formula & symmetry & system & method & spin density integrated over the atom's Voronoi cell [electrons] \\
\hline
bixbyite diindium trioxide & Ia$\bar{3}$, No. 206 & copper at the indium position ($\mathrm{Cu_{In}}$), charge 0, spin 1, on the In site with 6 O at a mean 2.18 Å, about S6 symmetry, nucleus: Cu with 6 O at 2.05 to 2.06 Å, part of the defect and with the most spin & DD-PBE0 on HSE06 geometries & 1.019 \\